Simulation summary

According to HSE06, an O vacancy with 2 N in place of 2 O beside it near the interface of amorphous HfO2 on amorphous In2O3 (2.0 Å into the amorphous HfO2 from interface 1) (remark: one site in one model; shallow levels aren't counted; a nearby site is lower; a lower state of another sort isn't counted; includes a wider rearrangement of the stack) has a stable charge with the Fermi level at the VBM of amorphous In2O3 of 4 e and a stable charge with the Fermi level at the CBM of amorphous In2O3 of 2 e.